crystal  symmetry  system  functional  computed VBM–CBM gap [eV]
Nb2O2IBr3  P1  ε = +3% along [010], all other strain components zero  HISS  2.08